Simulation summary

When the gas-phase electron-impact dissociative ionization e + SnH2(NH2) → SnH(NH2)⁺ + H + 2e is calculated with CCSD(T)//ωB97X-D3(BJ) (remark: not checked against measurements), the minimum energy thermochemically required for the reaction at 0 K is 10.00 eV.
We ran HSE06 on r2SCAN geometries on an O atom (bonded to 2 In and 1 Zn; 3.43 Å from the defect) at an O vacancy holding one H (charge +1; as H on metal; the missing O was bonded to 3 In and 1 Ga; nearest metals Ga at 1.9 Å, In at 2.3 Å, In at 2.4 Å, In at 2.5 Å and In at 3.0 Å) in InGaZnO4 in a low-density amorphous state at 5.53 g/cm³ (remark: such values missed their lab check; a learned potential made the glass) and found that its electric quadrupole coupling constant C_Q of the O-17 nucleus is 4.68 MHz.
We ran r2SCAN meta-GGA on the coherent twin boundary with (10-11) as the twin plane in Re (space group P63/mmc) (remark: not checked against measurements) and found that its fault energy per unit area is 362 mJ/m².
We ran rev-vdW-DF2 on the reaction Ta(NH)F* → Ta(NH)* + F* on N-terminated ε-TaN(10-11) and found that its stretched Ta-F bond length in the TS geometry (bond breaking) is 2.74 angstrom, its absolute value of the transition-state imaginary frequency, frozen slab is 137 1/cm, its net atomic Bader charges summed over the adsorbate in the transition state is -0.83 e and its zero-point energy correction to the forward activation energy is -0.03 eV.
When dissociative ionization of gaseous Mo(C6H6)(CO)2 to Mo(C6H6)(CO)⁺ + CO + 2e⁻ by electron impact is calculated with B2GP-PLYP-D3(BJ)//ωB97X-D3(BJ) (remark: not checked against measurements), the minimum energy thermochemically required for the reaction at 0 K is 8.80 eV.
We ran BEEF-vdW on rescaled rev-vdW-DF2 geometries on one Br atom filling a single Si vacancy 2.5 Å beneath the Ni/Si-terminated (111) facet of NiSi (shortest axis b, longest axis c) (remark: the same calculation in rev-vdW-DF2 missed its lab check on pure metals) and found that its incorporation energy of Br in place of Si (Br supplied by gaseous HBr minus ½ H2, displaced atom going to crystalline Si) is 3.24 eV and its energy of segregation from the corresponding site 4.9 Å deep to this site (negative if favorable) is -0.03 eV.
We ran rev-vdW-DF2 on RhAl(110) slab with Al/Rh termination and an adsorbed layer of Al atoms (supercell area of 1.01 nm²) and found that its φ (coverage 1.0 nm⁻²) is 4.64 eV, its mean Bader partial charge summed over each adsorbate, at 1.0 adsorbates per square nanometer is 1.00 e, its φ (coverage 4.0 nm⁻²) is 4.10 eV, its mean Bader partial charge summed over each adsorbate, at 4.0 adsorbates per square nanometer is 0.92 e, its φ (coverage 11.9 nm⁻²) is 4.58 eV and its mean Bader partial charge summed over each adsorbate, at 11.9 adsorbates per square nanometer is 0.39 e.
When RhTe (space group P63/mmc) (structure optimized with r2SCAN) is calculated with LAK + Boltzmann transport with a constant mean free path (remark: not checked against measurements), the three-axis average of the transverse orbital MR at a field-mean free path product of 100 T nm is 1.5 %, the three-axis average of the transverse orbital MR at a field-mean free path product of 1000 T nm is 35 %, the three-axis-averaged longitudinal orbital magnetoresistance at Bλ = 100 T·nm is 0.66 % and the three-axis-averaged longitudinal orbital magnetoresistance at Bλ = 1000 T·nm is 13 %.
We ran rev-vdW-DF2//r2SCAN+rVV10 on the reaction O-SiMe3* + H2O → O-H* + SiMe3(OH) (inhibitor's displacement; following O-H* + SiMe3(NMe2) → O-SiMe3* + HNMe2; the grafted Si is bonded to one O of the surface) on hydroxylated α-Al2O3(0001) surface (15.3 bridging OH nm⁻²) (1.37 nm² supercell) (remark: not checked against measurements; other bonds change too) and found that its energy change on going from the separated reactants to the separated products is 0.08 eV, its reaction energy ΔE, separated reactants → adsorbed products (before desorption) is -0.73 eV and its energy of desorption of the gaseous product is 0.81 eV.
We ran transition-state theory on optB88-vdW//r2SCAN+rVV10 on the reaction Mo(C6H6)2 → C12H11Mo* + H* (by C-H scission) at a full inhibitor layer of bis(dimethylamino)dimethylsilane (bound by SiMe2(NMe2)2 → SiC6H17N2* + ½ H2; 2.0 per nm²), less one molecule per cell, on bare molybdenum(110) (A = 1.54 nm², P = 10 Pa) (remark: not checked against measurements; a structure isn't fully relaxed; an unconfirmed saddle; its electronic state is in doubt; the inhibitors move aside, over an unknown barrier; with estimated vibrations) and found that its log10 of the reaction probability at 250 °C is 0.0.
We ran r2SCAN-D4//ωB97X-D3(BJ) on the dissociative attachment process e + CH2Br2 → H⁻ + CHBr2 in the gas phase (remark: not checked against measurements) and found that its minimum energy thermochemically required for the reaction at 0 K is 3.21 eV.
We ran ωB97M-V//r2SCAN+rVV10 on the reaction [C5H7O2]* + Ru(tmm)(CO)3 → [C5H7O2]Ru(tmm)(CO)2* + CO (Ru(tmm)(CO)3 = tricarbonyl(trimethylenemethane)ruthenium) at a full inhibitor layer of acetylacetone (enol) (bound by Hacac + NH2* → C5H7O2* + NH3; 3.4 per nm²), less one molecule per cell, on a-Si3N4 slab terminated by NH2 (4.3 nm⁻²) and NH (4.3 nm⁻²) (surface cell area 1.16 nm²) (remark: not checked against measurements; its edge-sharing tetrahedra may be unusually reactive; one patch of a glass that a learned potential made; the slab has a lower form) and found that its ΔE, separated reactants → adsorbed products is 0.37 eV and its ΔEr for non-interacting reactants going to non-interacting products is 0.58 eV.
When C2H4/MoSi2(110) (tetragonal phase, Mo/Si-terminated) is calculated with rev-vdW-DF2, the closest C(ads)–Si(surf) contact is 1.95 angstrom, the closest C(ads)–Mo(surf) contact is 2.62 angstrom, the closest H(ads)–Mo(surf) contact is 2.10 angstrom, the maximum C–H bond distance in the adsorbate is 1.15 angstrom and the internal C-C bond length of the adsorbate is 1.51 angstrom.
When Cu3Au-type NbIr3 is calculated with PBEsol + Boltzmann transport with electron-phonon scattering (remark: the same calculation in r2SCAN missed its lab check), the resistivity due to electron-phonon scattering at 295 K is 7.54 μΩ cm and the λ_mfp at 295 K, from ρλ/ρe-ph is 15.8 nm.
When silicon on the cobalt site at the prism-plane a-type edge dislocation in Co (space group P63/mmc) (b = 1/3⟨11-20⟩, ξ ∥ [0001], gliding on (1-100), periodic images of the defect 8.2 Å apart along the line) is calculated with RPBE, the dNN(Si) in the bulk is 2.51 angstrom, the Löwdin atomic charge on Si (bulk) is -0.68 e and the m_Hirshfeld(Si) in the bulk is 0.12 μ_B.
We ran transition-state theory on HSE06-D3(BJ)//r2SCAN+rVV10 on trimethylamine adsorbed on amorphous HfO2 with 6.7 OH per nm² (1.19 nm² cell, gas at 10 Pa) (remark: not checked against measurements; one patch of a glass that a learned potential made) and found that its log10 of the equilibrium fractional coverage of the molecular (non-dissociated) precursor state at 250 °C, ignoring its reactions is -2.3.